{"formula": "EI fragmentation Sn(OH)3 + e⁻ → [OH]⁺ + Sn(OH)2 + 2e⁻ (gas phase)", "xc": "PBE0-D3(BJ)//ωB97X-D3(BJ)", "remark": "not checked against measurements", "thermochemical threshold E_th(0 K) [eV]": 14.73}
{"formula": "freestanding ZrO2 membrane with (100) faces and 6 cation layers, derived from the cubic Fm-3m polymorph", "case": "symmetry-restricted, without adsorbates", "xc": "LDA on r2SCAN+rVV10 geometries", "remark": "not checked against measurements; keeps its phase only while its symmetry is held", "surface energy σ (mean of both faces) [J/m2]": 2.50, "energy above the bulk monoclinic (P21/c) polymorph [meV per cation]": 766.4, "magnitude of the vacuum-level offset between the two faces [eV]": 0.00}
{"formula": "formation of Mo(OHCH2O)(OH)F2 from MoO2F2 and CH3OH via gas-phase addition", "xc": "PBE0-D3(BJ)//ωB97X-D3(BJ)", "remark": "not checked against measurements", "Δ_rH(298 K) [kJ/mol]": 45.0}
{"formula": "gas-phase dissociative ionization e⁻ + SeHMe → SeH⁺ + CH3 + 2 e⁻", "xc": "r2SCAN-D4//ωB97X-D3(BJ)", "remark": "not checked against measurements", "thermochemical threshold E_th(0 K) [eV]": 12.30}